DFT results

a freestanding (011)-oriented Hf₀.₅Zr₀.₅O₂ thin film 4 cation layers thick, cut from the ferroelectric orthorhombic Pca2_1 phase (P ∥ c, alternating Hf/Zr planes, 3 H₂O(ads) per face and 1 H⁺ moved (P+ face → P− face) per 37 Å²) was studied in r2SCAN+rVV10 (remark: not checked against measurements), where its average net cation charge from Bader analysis in cation layer 1, counted from the face with positive bound charge equals 2.67 e, its average net cation charge from Bader analysis in cation layer 2, counted from the face with positive bound charge equals 2.66 e, its average net cation charge from Bader analysis in cation layer 3, counted from the face with positive bound charge equals 2.67 e and its average net cation charge from Bader analysis in cation layer 4, counted from the face with positive bound charge equals 2.66 e.
a free-standing HfO₂ slab (parent phase: monoclinic P21/c, orientation: (011), cation layers: 8) (HF uptake: 1 per 37 Å² per face) was studied in r2SCAN+rVV10 (remark: not checked against measurements), where its mean Bader charge of the cations in cation layer 1, counted inward from the surface and averaged over the two faces equals 2.65 e, its mean Bader charge of the cations in cation layer 2, counted inward from the surface and averaged over the two faces equals 2.65 e, its mean Bader charge of the cations in cation layer 3, counted inward from the surface and averaged over the two faces equals 2.65 e and its mean Bader charge of the cations in cation layer 4, counted inward from the surface and averaged over the two faces equals 2.65 e.
a free-standing ZrO₂ slab (parent phase: monoclinic P21/c, orientation: (1̄11), cation layers: 5) (H₂O uptake: 2 per 44 Å² per face) was studied in r2SCAN+rVV10 (remark: not checked against measurements), where its mean Bader charge of the cations in cation layer 1, counted inward from the surface and averaged over the two faces equals 2.67 e, its mean Bader charge of the cations in cation layer 2, counted inward from the surface and averaged over the two faces equals 2.68 e and its mean Bader charge of the cations in cation layer 3, counted inward from the surface and averaged over the two faces equals 2.68 e.